Computed values

Within r2SCAN on r2SCAN+rVV10 geometries, the reaction Si-H + HCl → Si-Cl + H2 of one molecule with one Si-H bond in amorphous hydrogenated silicon with 10 at.% hydrogen content (simulated as H12Si108) (mean over 3 typical bonds) (remark: the same calculation in r2SCAN+rVV10 missed its lab check on reaction energies; a learned potential made the glass; some cells of the glass have a lower form) is found to have an overall reaction energy from the separated molecule and glass to the reacted glass and gaseous by-product (negative if exothermic) of -0.11 eV.
An O atom (bonded to 3 Ga; 2.95 Å from the defect) at interstitial H (charge -1; as H on metal; nearest metals Ga at 1.5 Å, Zn at 2.2 Å, Ga at 2.7 Å, Ga at 3.0 Å and Ga at 3.3 Å) in amorphous gallium zinc oxide with an atomic Ga:Zn ratio of 5:1 was studied in r²SCAN (remark: not checked against measurements; a learned potential made the glass; usually not the lowest form at this charge; includes a lasting rearrangement of the glass; without the cell's charged background, about 0.2 eV higher per unit of positive charge; with the core hole its sign may differ), where its initial-state O 1s binding energy relative to the average for oxygen in the defect-free film equals -0.28 eV and its ΔEB(O 1s, initial state) with respect to the same site in the defect-free cell equals -0.07 eV.
the Σ3 (111)[1-10] symmetric tilt grain boundary in CsCl-type RhAl (pulled along its normal at 0 K with the lateral lattice held, 28-site bicrystal 4.2 Å across at its narrowest with boundaries 12 Å apart, 450 eV cutoff) was studied in GGA-PBEsol (remark: not checked against measurements; usually a few % past an instability), where its ideal tensile strength (maximum normal stress) equals 21.2 GPa.
The band of the Sn-H stretch of SnH bonded to three Si (one mode per cell) at the reacting site before the step H* + H* → H2(g) (at the two atoms of one dimer (Si-H and Sn-H)) on (2×1)-reconstructed Si(001) with all other surface sites left bare (2.4 nm² cell) was studied in rev-vdW-DF2 (remark: not checked against measurements), where its infrared intensity per cell for polarization perpendicular to the surface equals 38 km/mol.
Within CCSD(T) with measured sublimation enthalpies, the reaction Ru(dmbd)(CO)3(g) + 2 CH3CH2OH(g) → Ru(s) + 2 CH3CHO(g) + 2 CH3CCH(g) + 3 HCHO(g) (dmbd: 2,3-dimethylbutadiene) is found to have a ΔrH(298 K) of 6.80 eV.
Within rev-vdW-DF2, the reaction Mo(Cp)* → Mo* + (Cp)* on Si-terminated Mo5Si3(110) (remark: the saddle has no imaginary mode on a rigid slab; a much lower path may exist) is found to have a d(Mo–C) at the transition state for the bond being cleaved of 3.42 Å, a total net Bader charge of the adsorbed species in the TS geometry of -1.31 e and a ZPE correction to the forward barrier of -0.07 eV.
Within PBE0-D3(BJ)/SMD//B3LYP-D4, the NH3-facilitated splitting of the Si–N linkage of Si(NH2)F2-N(SiH3)2 (a molecular model of silicon nitride) by water in aqueous media (3 further explicit waters, etchant at 1 mol/L, associative path) (remark: this method missed its lab check) is found to have a ΔG(separated reactants → reactant complex) at 25 °C of 27.9 kJ/mol, a G_rel of the 1st TS (forming Si–O bond, 25 °C, zero at separated reactants) of 34.3 kJ/mol, a ΔG of the first intermediate (adduct) vs. separated reactants at 25 °C of 29.0 kJ/mol, a Gibbs free energy change from the separated reactants to the second intermediate, an adduct, at 25 °C of -17.1 kJ/mol, a Gibbs free energy of TS3 (H transfer) relative to the separated reactants at 25 °C of -12.9 kJ/mol and a Gibbs free energy of the third intermediate (adduct) relative to the separated reactants at 25 °C of -17.8 kJ/mol.
A Ta–C defect pair (Ta(Zr)–C(O)) in m-zirconia (charge 0, spin 1/2, on the O site with 4 Zr at a mean 2.21 Å, about C1 symmetry, nucleus: Zr with 6 O at 2.04 to 2.31 Å and 1 C at 2.25 Å, 2.25 Å from the atom with the most spin) was studied in PBEsol on HSE06 geometries (remark: hardly checked against measurements for such a metal; this charge is never the stable one; the isotropic part lacks core polarization), where its Zr-91 spin-dipolar hyperfine constant A_dip (A∥ = A_iso + 2A_dip) equals -6.04 MHz.